{"formula": "4H-SiC", "sg": "P63mc", "case": "F on C's site next to vanadium (V, which isn't a vacancy) on Si's site, 4H polytype, charge +1, spin 3/2, on the hexagonal site of C and the quasi-cubic site of Si, about C1 symmetry, nucleus: V with 3 C at 2.00 to 2.04 Å and 1 F at 2.05 Å, part of the defect and with the most spin", "xc": "PBEsol on HSE06 geometries", "remark": "transition-metal guests' couplings missed their lab check; this charge is never the stable one; a state with opposed spins is lower; the ground state is unsure; the orbital term is left out, and may be large", "isotropic hyperfine constant a_iso of vanadium-51 [MHz]": -34.5, "dipolar ⁵¹V hyperfine coupling T (A∥ = a_iso + 2T) [MHz]": 16.5}